Computed values

At the r²SCAN on r²SCAN+rVV10 geometries level, a free-standing (001) film of 6 cation layers cut from monoclinic (P21/c) HfO2 (2×1 cell, bare, doped with 1 La for Hf and 1 interstitial H per 53 Å² cell, dopants in the outermost cation layer) (remark: not checked against measurements) shows a dopant solution energy (H2O and hexagonal La2O3 consumed, monoclinic HfO2 formed) of -2.445 eV per La and a change in vacuum-level offset upon doping (face nearer the dopants minus far face) of -1.10 eV. At the one-shot HSE06 on r²SCAN+rVV10 orbitals and geometries level, a free-standing Hf0.5Zr0.5O2 slab (parent phase: polar orthorhombic Pca21, orientation: (100), cation layers: 6) (polar axis c, Hf and Zr in alternate planes, 1×2 cell, bare, doped with 1 La for Hf and 1 interstitial H per 51 Å² cell, dopants in the second cation layer at the face with the lower vacuum level before doping) (remark: not checked against measurements; includes a move of the H to the surface) shows a dopant solution energy (H2O and hexagonal La2O3 consumed, monoclinic HfO2 formed) of -0.431 eV per La.